With r²SCAN+rVV10, we obtain for a ferroelectric Pca2_1 Hf0.5Zr0.5O2(001) film sandwiched between W(110) electrodes under short-circuit conditions (8 cation planes thick, ordered alloy, bcc W strained to fit the film, abrupt single-domain model, polarization counted from cubic fluorite, with W in place of all the outermost cations and 1 O added for each outermost cation at its top interface, at the bottom electrode) (remark: this method missed its lab check; includes any change in the interface's bonding) an electron barrier change ΔΦn upon polarization switching (away from the electrode minus toward it) of -0.45 eV, a Φn(P away from electrode) − Φn(P toward electrode), scaled to a thick film of -0.47 eV and an effective charge-screening length l_eff of -0.038 angstrom. With ωB97M-V/SMD//B3LYP-D4, we obtain for Si–Ge bond oxidation in Si(GeH3)F2-GeH3 (SiGe cluster model) by aqueous H2O2 (3 further explicit waters, etchant at 1 mol/L, multistep oxidation) (remark: this method missed its lab check; the change with temperature is unreliable; ωB97M-V's barriers for Ge and SiGe are far above those from measured etch rates) a Gibbs free energy barrier at 80 °C (largest rise from the reactants or any preceding minimum) of 87.9 kJ/mol and a log10 of the per-bond transition state theory rate in s⁻¹ at 80 °C in 1 M etchant of -0.1. With PBE0-D3(BJ) on a saddle from the learned potential OrbMol-v2, we obtain for the insertion channel of the gas-phase SiF2 + TiCl4 reaction leading to Ti(SiClF2)Cl3 (remark: not checked against measurements; DFT didn't confirm this saddle) an Eel(TS) − ΣE_el(isolated reactants) for the singlet path of -14.2 kJ/mol. Calculations on the reaction N-Ti(NMe2)3* + NH3 → N-Ti(NH2)(NMe2)2* + HNMe2 (co-reactant's ligand exchange; following N-H* + Ti(NMe2)4 → N-Ti(NMe2)3* + HNMe2; the grafted Ti is bonded to one NH of the surface) on β-Si3N4(0001) with 6.0 NH2 and 6.0 NH per nm² (1.50 nm² cell) with transition-state theory on ωB97M-V//r²SCAN+rVV10 with a CCSD(T) cluster correction (remark: r2SCAN+rVV10 missed its lab check on barriers) yield a log rate (base 10, s⁻¹ per free site) with the gas at 1 Torr as the initial state, at 100 °C of -4.8, a log rate (base 10, s⁻¹ per free site) with the gas at 1 Torr as the initial state, at 200 °C of -3.3, a log rate (base 10, s⁻¹ per free site) with the gas at 1 Torr as the initial state, at 300 °C of -2.3, a log rate (base 10, s⁻¹ per free site) with the gas at 1 Torr as the initial state, at 400 °C of -1.5, a common logarithm of the rate constant in s⁻¹ for the adsorbed reactant to cross the barrier at 100 °C of 2.0 and a common logarithm of the rate constant in s⁻¹ for the adsorbed reactant to cross the barrier at 200 °C of 4.3. With DFT-PBEsol, we obtain for Al on Zr's site paired with one Zr vacancy in Zr3Al (space group Pm-3m) (remark: the same calculation in r2SCAN missed its lab check on diffusion in compounds) an effective E_f of the defect in stoichiometric material at 300 °C of 2.93 eV. With rev-vdW-DF2, we obtain for the reaction 3 RhCp(CO)2(g) + 4 SiH4(g) → Rh3Si4(s) + 3 CpH(g) + 6 CO(g) + 13/2 H2(g) (remark: this method missed its lab check, putting depositions too far uphill) an electronic contribution to the reaction energy of -1.60 eV, a free energy change of the reaction at 200 °C, 1 bar of each gas of -6.93 eV, a free energy change of the reaction at 300 °C, 1 bar of each gas of -7.96 eV and a free energy change of the reaction at 400 °C, 1 bar of each gas of -9.00 eV. With DFT-r2SCAN, we obtain for wurtzite-type GaN with beryllium substituted on 4.17% and titanium on 4.17% of the cation sites (stress-free, one quasi-random Ga44Be2Ti2N48 cell) (remark: not checked against measurements) an open-circuit LA velocity along c, vL^D of 8.11 km/s. Calculations on the second transition state in the aqueous cleavage of the Si-O bond of Si(CH3)(OH)2-OSiH3 (a cluster model of a low-k organosilicate) by water (helped by NH3) (3 further explicit waters, etchant at 1 mol/L, associative path; at this point: Si-O breaks) with ωB97M-V/SMD//B3LYP-D4 yield a Si-O WBO (bond to leaving group) of 0.24, an intrinsic atomic orbital (IAO) charge on the Si center of 1.79 e and a partial charge on the leaving oxygen from intrinsic atomic orbital analysis of -1.05 e. With r²SCAN on PBEsol geometries, we obtain for antisite mixing between the sublattices of Al3Ti (space group I4/mmm) (D022 structure, long-range order parameter 0.50, where 1 is ordered and 0 random) (remark: a cell changed shape, which a film might not allow) a DOS at EF of 0.51 states/(eV atom) and a ΔE per atom with respect to the ideal crystal of 0.176 eV per atom. With ωB97M-V//ωB97X-D3(BJ), we obtain for the gas-phase dissociative electron attachment e⁻ + GeHMe → GeMe + H⁻ (remark: not checked against measurements) a minimum energy thermochemically required for the reaction at 0 K of 2.12 eV. Calculations on the reaction HCOOH → O2CH* + H* (by O-H scission, opening one of the surface's Si-O bonds) on amorphous SiO2 with 4.1 OH per nm² (1.45 nm² cell) with optB88-vdW//r²SCAN+rVV10 (remark: not checked against measurements; one patch of a glass that a learned potential made; the slab has a lower form) yield an annealed-surface reaction energy, separated reactants to adsorbed products of -1.08 eV. With ωB97M-V/C-PCM//B3LYP-D4, we obtain for HF2⁻-induced splitting of SiH(GeH3)F-GeH3 (SiGe model cluster) at its Si–Ge bond under aqueous conditions (3 further explicit waters, etchant at 1 mol/L, associative path) (remark: this method missed its lab check; no saddle was found, so a constrained structure stands in for it) a Gibbs energy of activation Δ‡G for TS1 measured from the isolated reactants (formation of the Si-F bond, 25 °C) of 45.3 kJ/mol and a ΔG‡(TS2) with respect to the separated reactants for Si–Ge bond scission at 25 °C of 49.7 kJ/mol. Calculations on polar orthorhombic (Pca21) ZrO2 ((111) film at +1% biaxial strain, uniform polarization reversal through the tetragonal structure) with r²SCAN+rVV10 yield a V‡ per cation site of 34.21 Å3 and a calculated energy band gap (at the transition state) of 4.65 eV. Calculations on interstitial carbon in the asymmetric Σ17 (1 -5 5)/(-7 -1 1) boundary with 61.9° misorientation in fluorite-structured CoSi2 (site ranked 97 of 107 from the most stable by a learned potential, 0.99 solute atoms per nm²) with DFT-r2SCAN (remark: not checked against measurements) yield an E_seg (vs. most stable site in bulk CoSi2, negative = bound) of 1.06 eV. Calculations on the reaction NH3(g) + CH3* → NH2* + CH4(g) (exchange with a surface group; the molecule's H atom bonds to the surface group's C atom, and the rest of the molecule stays on the surface) at a surface Ga atom on otherwise unpassivated Al0.5Ga0.5N(10-10) surface (a neighbouring N bears H, 1.27 nm² cell) with r²SCAN+rVV10 (remark: one random arrangement of the alloy; the saddle covers only a later part of the step) yield a R(H-C) in the transition-state geometry, new bond of 1.32 angstrom, a TS bond length of the N–H bond that is cleaved of 1.45 angstrom, a TS bond length of the Ga–C bond that is cleaved of 3.83 angstrom and a lower bound on the imaginary frequency of the transition state of 1087 1/cm. Calculations on Mg(Zr) in HfZrO4 (space group P-1) (an ordered alloy, with the pure elements as reservoirs) with r²SCAN with HSE06 band edges (remark: not checked against measurements) yield a defect formation enthalpy with the Fermi energy at midgap of 4.54 eV and a stable charge state q at midgap EF of -2 e. With optB88-vdW//PBE0-D3(BJ), we obtain for the gas-phase reaction WO2F2 → WOF2 + O (remark: not checked against measurements) a heat of reaction, ΔH, at 298 K of 722.1 kJ/mol. With harmonic transition-state theory on rev-vdW-DF2, we obtain for the reaction Ru(tmm)(CO)3* → Ru(tmm)(CO)2* + CO* on Ru(10-15) (tmm: trimethylenemethane) (remark: this method missed its lab check on barriers; an earlier saddle may be higher; it probably has a faster way to split; the saddle is mainly another motion than the bond's breaking) a log10 of the forward rate coefficient in s⁻¹ at 200 °C of 11.5, a log10 of the forward rate coefficient in s⁻¹ at 300 °C of 11.7, a log10 of the forward rate coefficient in s⁻¹ at 400 °C of 11.9, a log10 of the reverse reaction rate per site in s⁻¹ at unit coverages and 300 °C of 2.9 and a log10 γ at 300 °C, γ = reaction probability per gas-surface collision of 0.0. Calculations on an O atom (bonded to 2 In and 2 Zn; 3.84 Å from the defect) at an O vacancy (charge +2; the missing O was bonded to 1 In, 1 Ga and 2 Zn; nearest metals Zn at 2.2 Å, Zn at 2.4 Å, In at 2.4 Å, Ga at 3.0 Å and In at 3.6 Å) in a-InGaZnO4 with DFT-r2SCAN (remark: such values missed their lab check; a learned potential made the glass; includes a lasting rearrangement of the glass) yield a ¹⁷O quadrupole coupling constant (C_Q) of 2.20 MHz and a ηQ of 0.43. Calculations on Zn(Ge) in zinc-blende GeSi (space group F-43m) (ordered model, charge -2) with DFT-PBEsol yield a diagonal element of the isotropic on-site force-constant matrix of Zn of 9.4 eV/Å². With DFT-r2SCAN, we obtain for an O atom (bonded to 2 In and 1 Zn; to 1 In, 1 Ga and 1 Zn without the defect; 2.08 Å from the defect) at interstitial H (charge -1; as a hydroxyl; nearest metals Ga at 2.3 Å, In at 2.7 Å, In at 2.7 Å, Zn at 3.1 Å and In at 3.2 Å) in amorphous indium gallium zinc oxide with an atomic ratio of In:Ga:Zn = 3:1:2 (remark: not checked against measurements; a learned potential made the glass; metals trap two of the electrons, and in HSE06 such forms are almost never as stable as charge +1; includes a lasting rearrangement of the glass; without the cell's charged background, about 0.2 eV higher per unit of positive charge; with the core hole its sign may differ) an initial-state O 1s core-level shift (CLS) from the mean O binding energy in the defect-free film of -0.47 eV and a ΔEB(O 1s, initial state) with respect to the same site in the defect-free cell of -0.39 eV. With optB88-vdW//rev-vdW-DF2, we obtain for the surface reaction TiF* → Ti* + F* on the N/Ti-terminated TiN(100) surface (remark: the same calculation in rev-vdW-DF2 missed its lab check) a barrier height from the adsorbed reactant to the transition state of 1.24 eV. With r²SCAN+rVV10, we obtain for an isolated slab with 5 metal-atom layers built from bulk non-polar Pbcn HfO2 in the (111) orientation (indexed on a 4.9 × 5.7 × 5.2 Å cell, with 2 × (O replaced by NH) on each face per 48 Å² cell) (remark: not checked against measurements; it may have no barrier to the lower form; sensitive to the arrangement of H; only metastable) an average bond length in cation layer 1 from the surface with the higher vacuum level of 2.065 angstrom, an average bond length in cation layer 2 from the surface with the higher vacuum level of 2.082 angstrom, an average bond length in cation layer 3 from the surface with the higher vacuum level of 2.078 angstrom, an average bond length in cation layer 4 from the surface with the higher vacuum level of 2.095 angstrom and an average bond length in cation layer 5 from the surface with the higher vacuum level of 2.099 angstrom. With a collision-limit estimate on PBE0-D3(BJ), we obtain for the gas-phase reaction AlF3(thf) → AlF3 + THF (thf: tetrahydrofuran) (remark: not checked against measurements) a log10(k∞,max/s⁻¹) at 200 °C of 0.4, a log10(k∞,max/s⁻¹) at 300 °C of 3.4 and a log10(k∞,max/s⁻¹) at 400 °C of 5.5.